Calculated properties

Q: What does PET-OMat-S (machine-learned potential) give for Pb substituting for Sn in ZnSnBi2 [I-42d] (1 in 8)?
A: The ΔE_sub is 0.22 eV.

Task: estimate the vdW-DF-cx result for the Ag_Mg defect (next to 6 Mg, 4 Sr and 2 Zn) in SrMg₄Zn [#51] (1 of 16 replaced) (remark: doubtful: it includes the strain energy of another functional's geometry).
Answer: ΔE_sub 0.01 eV

Q: What does DFT (r2SCAN) give for the Sn_Si defect in vanadium disilicide (VSi₂) [#139] (1 of 18 replaced)?
A: The ΔE_sub is 2.09 eV.

Q: What does DFT-PBEsol give for the P_O defect in Cu₆ZnO₈ [#139] (1 of 16 replaced)?
A: The ΔE_sub is 2.40 eV.

Task: estimate the DFT (r2SCAN) result for the Ni_Ag defect in L12 Ag₃In (1 of 24 replaced).
Answer: ΔE_sub 0.45 eV

Task: estimate the r2SCAN+rVV10 result for the Bi_Sb defect (6-fold site) in LaSb₅O₁₂ [#166] (1 of 10 replaced).
Answer: ΔE_sub 2.75 eV

Task: estimate the DFT (LDA) result for the C_B defect in CsB₃H₃ [#225] (1 of 24 replaced) (remark: doubtful: it includes the strain energy of another functional's geometry).
Answer: ΔE_sub 2.49 eV

Task: estimate the DFT (LDA) result for In substituting for Ge in CdGePAs [C2] (1 in 10) (remark: doubtful: it includes the strain energy of another functional's geometry).
Answer: ΔE_sub 0.27 eV

Q: What does SevenNet-l3i5+D3(BJ) (machine-learned potential) give for Sb substituting for Se (site 4 of 6) in Hf3TiS2Se6 [P3m1] (1 in 18)?
A: The ΔE_sub is 2.17 eV.

Task: estimate the hybrid DFT (HSE06) result for the Ge_O defect (2-fold site) in vanadyl molybdate (VMoO₅) [#85] (1 of 20 replaced) (remark: doubtful: the cell isn't fully relaxed).
Answer: ΔE_sub 4.27 eV

Q: What does r2SCAN+D3(BJ) give for I substituting for Te (site 1 of 4) in HfZr2Se2Te4 [P1] (1 in 16)?
A: The ΔE_sub is -0.38 eV.

Task: estimate the rMS-RPBEl result for the Fe_Ni defect (next to 8 Cu and 4 Ni) in RhNi₅Cu₆ [#10] (1 of 10 replaced) (remark: doubtful: it includes the strain energy of another functional's geometry).
Answer: ΔE_sub -0.17 eV

Task: estimate the hybrid DFT (HSE06) result for the Pb_Sn defect in Na₃Sn₂F₆Cl [#167] (1 of 4 replaced) (remark: doubtful: it includes the strain energy of another functional's geometry).
Answer: ΔE_sub 0.03 eV

Q: What does OFR2 give for the Mo_Au defect in A15 Ti₃Au (1 of 8 replaced) (remark: doubtful: it includes the strain energy of another functional's geometry)?
A: The ΔE_sub is 1.78 eV.

Q: What does hybrid DFT (HSE06) give for Cl substituting for Se (site 2 of 3) in Y6AsSe5 [C2/m] (1 in 15)?
A: The ΔE_sub is 1.55 eV.

Task: estimate the DFT-PBEsol result for the Cr_Cu defect in AuCu I (1 of 16 replaced).
Answer: ΔE_sub 0.74 eV

Q: What does DFT-PBEsol give for Pd substituting for Ag in AgCuAu2Sn2 [C2/m] (1 in 6)?
A: The ΔE_sub is -0.74 eV.

Q: What does DFT-PBEsol give for the Cu_Co defect (8-fold site) in Co₅Si₃ [#193] (1 of 20 replaced)?
A: The ΔE_sub is 0.80 eV.

Q: What does DFT (r2SCAN) give for Fe substituting for Nb (5-fold site) in γ-Nb4N3 [I4/mmm] (1 in 20)?
A: The ΔE_sub is 1.94 eV.

Task: estimate the hybrid DFT (HSE06) result for F substituting for O (next to 2 Al and 1 As) in AlAsO4 [Cmmm] (1 in 32) (remark: doubtful: it includes the strain energy of another functional's geometry).
Answer: ΔE_sub 0.92 eV

Task: estimate the optB88-vdW result for Cd substituting for Sb (5-fold site) in La2PtNi4Sb3 [C222] (1 in 9) (remark: doubtful: it includes the strain energy of another functional's geometry).
Answer: ΔE_sub 1.42 eV

Q: What does DFT-PBEsol give for N substituting for C (next to 4 Ta and 2 W) in Ta5WC6 [C2/m] (1 in 18) (remark: doubtful)?
A: The ΔE_sub is -0.94 eV.

Q: What does r2SCAN+rVV10 give for Cr substituting for Pb (6-fold site) in Pb3O4 [P42/mbc] (1 in 12)?
A: The ΔE_sub is -2.93 eV.

Q: What does rev-vdW-DF2 give for the Be_As defect in Ge₂As₂Te₅ [#164] (1 of 8 replaced)?
A: The ΔE_sub is -0.01 eV.